DFT results

When Zr3Os in I-42m is calculated with DFT (r2SCAN), the magnetization M is 0.00 μB/atom.

We ran DFT (r2SCAN) on sodium phosphanide in Cmcm and found that its magnetization M is 0.00 μB/atom.